Calculated properties

Al2 As1 Ga1 In3 N3 P2 (No. 1) by r2SCAN => calculated density 5.031 g cm⁻³, mean nearest-neighbour distance 2.141 angstrom, a-axis lattice constant 6.313 angstrom, cell length b 6.330 angstrom, lattice constant c 7.141 angstrom, average nearest-neighbor distance for gallium atoms 1.983 angstrom